Compound & Symmetry & Theory & Formation enthalpy [eV atom⁻¹] \\
\hline
tetragonal PtCoGeSi & P4mm, no. 99 & RPA@r²SCAN & -0.23 \\